Calculated properties

HfPd4Au4 [I4/mmm], (110) surface, 12.2 Å film
functional: PET-MAD-S 1.6 (machine-learned potential)
surface energy σ: 1.1 J/m^2

Cd3Mg2Te5 [No. 5], (100) face, 15.3 Å thick film
functional: HSE03
E_vac − E_VBM: 5.6 eV

As2CuLu [No. 129], (100) face, 3.8 Å thick film
functional: HSE03
remark: doubtful
calculated bandgap: 0.3 eV

AlLaNi [No. 14], Zn_Al, substitution level 1/8
functional: r²SCAN
substitution energy: 0.6 eV

Al8Cr [No. 139], (001) face, 7.8 Å thick film
functional: GGA-PBEsol
total magnetic moment per atom: 0.3 μB per atom

Ca4La [R-3m], (11-20) surface, 5.7 Å film
functional: PET-OMat-S (machine-learned potential)
surface energy σ: 0.5 J/m^2

Al4CuTi [No. 139], Ge_Al, dopant: Ge, 25%
functional: HSE
electronic DOS in a window of about ±0.4 eV centered on the Fermi energy: 0.323 states/eV per atom

SeSn4Te3 [No. 221]
functional: LDA
volume per atom: 30 A^3/atom

MgInSiN3 [Cc]
functional: r²SCAN
volume per atom: 12 A^3/atom

Ag4ScY [No. 65], neutral Sc_Ag (next to 5 Ag, 3 Sc and 2 Y), 36-atom supercell, referenced to the pure elements
functional: r2SCAN+D3(BJ)-ATM
E_f: 1.2 eV

Al4Ga4NP7 [No. 8], neutral Ga_P (site 3 of 7), supercell of 32 atoms
functional: GGA-PBEsol
calculated HOMO-LUMO gap: 0.000 eV

Ag4Cu [No. 129], (110) face, 8.1 Å thick film
functional: r2SCAN+D3(BJ)
work function Φ: 4.3 eV

Bi2CdSn [No. 122], neutral Sn_Cd, 32-atom supercell, referenced to the pure elements
functional: HSE
remark: doubtful: it includes the strain energy of another functional's geometry
E_f: 0.7 eV

Mg6InAl [P4/mmm], neutral In vacancy, 32-atom cell
functional: LDA
electronic DOS in a window of about ±0.4 eV centered on the Fermi energy: 0.402 states/eV per atom

CInY2Zr [No. 123]
functional: r²SCAN
lattice parameter a: 4.879 Å
unit-cell parameter c: 4.626 Å

Cd2Pb4Se5Te [No. 164]
functional: rVV10
calculated bandgap: 0.2 eV

AuNiSn6 [No. 12], (100) face, 9.4 Å thick film
functional: GGA-PBEsol
work function Φ: 4.2 eV

Pb4SSeTe2 [No. 166], neutral Te_Pb (next to 3 Se and 3 Te), 32-atom supercell, referenced to the pure elements
functional: GGA-PBEsol
E_f: 1.9 eV

AgCu8Pt3 [No. 12], (001) face, 12.8 Å thick film
functional: GGA-PBEsol
remark: doubtful: the cells may differ in a second way, such as a distortion that only some of them made, so their differences needn't come from the stated change
surface energy σ: 1.8 J/m^2

Ba2F2Fe2OSe2 [No. 139], neutral Fe_i, 36-atom supercell, referenced to the pure elements
functional: GGA-PBEsol
E_f: 4.0 eV

HfSnS3Te [Cm], neutral Hf vacancy (4-fold site), 24-atom cell, from the pure elements
functional: SevenNet-0 (machine-learned potential)
remark: doubtful: it includes the strain energy of another functional's geometry
E_f: 5.1 eV

HgSe4Zn3 [No. 8]
functional: HSE
volume per atom: 25 A^3/atom

AgBiMg [No. 129]
functional: PET-OMat-S (machine-learned potential)
ΔEf: -0.1 eV atom⁻¹

CLa6O5 [No. 12], neutral Vac_O (site 3 of 3), supercell of 36 atoms
functional: HSE
electronic DOS in a window of about ±0.4 eV centered on the Fermi energy: 0.322 states/eV per atom

Cu2S3SeSiZn [No. 8]
functional: PET-MAD-S 1.6 (machine-learned potential)
volume per atom: 19 A^3/atom

Sn2Ge5 [P-1], P substituting for Ge (site 2 of 5), 1 in 20
functional: HSE
remark: doubtful
substitution energy: 0.6 eV

EuO8RbS2 [No. 15], Br_O (site 2 of 4), substitution level 1/32
functional: GGA-PBEsol
total spin magnetic moment of the cell: 25 μB
maximum atom-resolved spin moment: 6.228 μB

AsIn4N2P [No. 111], neutral Vac_In, 32-atom supercell, referenced to the pure elements
functional: PET-OMAD-S+D3(BJ) (machine-learned potential)
E_f: 2.9 eV

ClI3O8Rb4 [No. 44]
functional: r²SCAN
hole effective mass (harmonic mean over directions): 1.103 m₀
enthalpy of mixing ΔH_mix from the Cmcm end members RbO2Cl and RbO2I: 7.159 meV per atom

Ta2NbRu2Cu, (110) film, about 8 Å thick, with Ir for the outermost Ru
functional: GGA-PBEsol
work function Φ: 4.3 eV

CuHf5Zn4 [No. 123]
functional: HSEsol
electronic DOS in a window of about ±0.2 eV centered on the Fermi energy: 0.514 states/eV per atom

Ba2O6ReYb [No. 225], Cl_O, substitution level 1/24
functional: v2-sregTM
electronic DOS in a window of about ±0.4 eV centered on the Fermi energy: 0.519 states/eV per atom